DFT results

SiSSe, two-dimensional (2D) nanosheet; DFT (PBE) (remark: without LO-TO splitting); ω_max(Γ): 520 cm-1
orthorhombic Sc2AlN3 in No. 71, +2.25% shear, axes [001] and [100]; DFT (PBEsol) (remark: without LO-TO splitting); ω_max(Γ): 631 cm-1
rhombohedral MnFe2Co in No. 166; MACE-MPA-0 (machine-learned potential) (remark: without LO-TO splitting); ω_max(Γ): 215 cm-1
half-Heusler hafnium nickel stannide, uniaxial [111] strain of -4.5%, laterally clamped; DFT (PBE) (remark: without LO-TO splitting); ω_max(Γ): 256 cm-1
tetragonal SnSi2Ge3 in No. 119; DFT-LDA (remark: without LO-TO splitting); ω_max(Γ): 394 cm-1
orthorhombic BC2N in No. 17, uniaxial [001] strain of +2%, laterally clamped; DFT (PBEsol) (remark: without LO-TO splitting); ω_max(Γ): 1219 cm-1
hexagonal BaPbMn2O6 in No. 187; PET-OMat-S (machine-learned potential) (remark: without LO-TO splitting); ω_max(Γ): 643 cm-1
CsCl-type RuGa; PET-MAD-S 1.6 (machine-learned potential) (remark: without LO-TO splitting); ω_max(Γ): 211 cm-1
tetragonal ordered TiPtSi0.5Ge0.5 in No. 115, uniaxial [100] strain of -3.6%, laterally clamped; DFT (PBEsol) (remark: without LO-TO splitting); ω_max(Γ): 355 cm-1
tetragonal Pb2ScBiO6 in No. 123; MACE-MPA-0 (machine-learned potential) (remark: without LO-TO splitting); ω_max(Γ): 625 cm-1
tetragonal Fe2Pt3Ni3 in No. 99; EAM (force field) (remark: without LO-TO splitting); ω_max(Γ): 285 cm-1
Al3Ti3C4 in P3m1; MACE-MPA-0 (machine-learned potential) (remark: without LO-TO splitting); ω_max(Γ): 576 cm-1